Computed values

Calculations on In5AuY3 (space group P-62m) with DFT-HSE06 yield a volume of 24.6 A^3/atom.

Calculations on Na2BrI (space group R-3m) (ordered P2/m structure with 50% unlike-atom pairs) with DFT-HSE06 yield a volume of 30.3 A^3/atom.